When Au₄ZnIn (P2₁/m) is calculated with DFT (r2SCAN), the interband ε2 at 0.5 eV is 95, the interband ε2 at 0.75 eV is 49, the interband ε2 at 1 eV is 38, the interband ε2 at 1.25 eV is 28, the interband ε2 at 1.5 eV is 20 and the interband ε2 at 2 eV is 13.